Ca5 I12 Na2 in P-1 by DFT (r2SCAN) -> formation energy -1.77 eV/atom